DFT results

[HSE] gallium vacancy near the interface of Al2O3 with the (110) surface of In0.5Ga0.5As, depth 9.1 Å in In0.5Ga0.5As from interface 2, the lower (110) In0.5Ga0.5As face in contact with Al2O3, bonded to 4 As (remark: one site in one model; a metastable level; this method missed its lab check; includes rebonding): position of the vertical -2 → -1 level above the top of the valence band of In0.5Ga0.5As = 0.05 eV, relaxation energy after the vertical transition from charge -2 to -1 = 0.19 eV, configuration-coordinate difference ΔQ between the -1 and -2 charge states = 11.1 amu^½ Å